First-principles data

crystal & symmetry & system & theory & remark & result \\
\hline
PtSn3S7Se & R3m & - & HSE06@PBE & - & calculated band gap 1.5 eV \\
Al5As4Sb & R3m & - & DFT-PBEsol & - & volume per atom 25 A^3/atom \\
NbV & Cmmm & +0.75% shear strain between [100] and [001] & DFT-PBE & without LO-TO splitting & top zone-centre optical mode 226 cm-1 \\
Ge7C & P-43m & (001)-plane biaxial strain: +3% & DFT-PBEsol & - & density of electronic states g(E) within roughly 0.2 eV on either side of the Fermi level 0.125 states/eV per atom; average in-plane stress (tensile positive) 3.690 GPa \\
Ca-Pb compound Ca3Pb & Pm-3m & -1.6% strain applied along the [001] axis & DFT-PBEsol & - & volume per atom 31 A^3/atom \\
yttrium scandium indium nitride (YSc2In2N5) & R3m & - & DFT (LDA) & doubtful: it includes the strain energy of another functional's geometry & E_f -1.3 eV atom⁻¹ \\
lithium strontium tin sulfide (Li2SrSnS4) & I-42m & at 2 GPa & DFT-PBEsol & - & directionally averaged hole effective mass (harmonic mean) 0.727 m0 \\
WSSe & - & sheet, +0.8% biaxial strain in its plane & CHGNet 0.3.0 (machine-learned potential) & - & lowest optical phonon frequency at Γ (imaginary shown as negative) 161.6 cm-1 \\
CoNi3Ge2Si2 & Pm & +1.2% biaxial strain in the (001) plane & SevenNet-0 (machine-learned potential) & - & volume per atom 13 A^3/atom \\
hafnium tantalum niobium nitride (HfTa2NbN4) & P2/m & - & MACE-MPA-0 (machine-learned potential) & - & bulk modulus B0 320 GPa \\
Al3GaPSbAs2 & Amm2 & (001)-plane biaxial strain: +3.6% & SevenNet-0+D3(BJ) (machine-learned potential) & - & volume per atom 24 A^3/atom \\
La4Se3S2O2 & Amm2 & at 0.5 GPa & DFT-PBE & - & maximum first-shell S–neighbour separation r_max 2.755 angstrom; ΔV/V0 -1.374 % \\